Calculated properties

Formula, Symmetry, System, Functional, Remark, Result
InLaMgZn, F4̄3m, "mercury atom occupying an indium lattice site, 25% Hg", PBEsol, -, calculated E_LUMO − E_HOMO 0.000 eV
Bi₁₀Se₃, R3̄m, -, r2SCAN+D3(BJ)-ATM, -, calculated E_LUMO − E_HOMO 0.000 eV
AsTe₂, P2₁, "phosphorus atom occupying a tellurium lattice site (site 2 of 4), 1 in 24", HSE06+D3(BJ), -, calculated E_LUMO − E_HOMO 0.000 eV
nickel(II) tungstate (NiWO₄), P2/c, "hydrogen atom occupying an oxygen lattice site (next to 1 Ni and 2 W), 12.5% H", PBEsol, not the ground state, calculated E_LUMO − E_HOMO 0.000 eV
silver indium diselenide (AgInSe₂), R3̄m, "cobalt atom occupying an indium lattice site, 1 in 7", r2SCAN+rVV10, -, calculated E_LUMO − E_HOMO 0.027 eV
HfPtS₈Sn₂, P3m1, "bromine atom occupying a sulfur lattice site (site 6 of 8), 1 in 24", PBEsol, -, calculated E_LUMO − E_HOMO 0.000 eV
Pb₄S₂SeTe, C2, "neutral lead-on-tellurium antisite, 32-atom cell", PBEsol, -, calculated E_LUMO − E_HOMO 0.000 eV
BCuS₂, I4̄2d, "palladium atom occupying a copper lattice site, 1 in 8", HSE06, -, calculated E_LUMO − E_HOMO 1.202 eV; net spin magnetic moment per cell 1 μ_B; largest local spin magnetic moment μ_spin 0.546 μ_B
K2LiBO3, C2, "Zn substituting for B, 1 in 4", DD-r2SCANH, -, calculated E_LUMO − E_HOMO 3.563 eV; net spin magnetic moment per cell 1 μ_B; largest local spin magnetic moment μ_spin 0.572 μ_B
trigonal ErK₃O₈V₂, -, -, DD-RSH-CAM, -, calculated E_LUMO − E_HOMO 6.818 eV; largest local spin magnetic moment μ_spin 2.951 μ_B
Cd₂HgS₆Zn₃, P3m1, "neutral lithium interstitial defect, 36-atom cell", HSE06, -, calculated E_LUMO − E_HOMO 0.000 eV
CdS₃TeZn₃, P3m1, "copper atom occupying a cadmium lattice site (next to 1 S and 3 Te), 1 in 6", rev-vdW-DF2, -, calculated E_LUMO − E_HOMO 0.000 eV
B2 TiZn, Pm3̄m, "neutral vacancy on the zinc sublattice, 32-atom cell", TPSS, -, calculated E_LUMO − E_HOMO 0.000 eV
Al₄CdP₄Se, R3m, "arsenic atom occupying a selenium lattice site, 1 in 4", HSE06, -, calculated E_LUMO − E_HOMO 0.000 eV
chalcopyrite GeSb₂Zn, -, -, vdW-DF3-opt1, "doubtful: the k-points may have missed a band edge, or a crossing of bands", calculated E_LUMO − E_HOMO 0.052 eV
scheelite calcium tungsten oxide, -, "ruthenium atom occupying a calcium lattice site, 1 in 8", PBEsol, -, calculated E_LUMO − E_HOMO 0.310 eV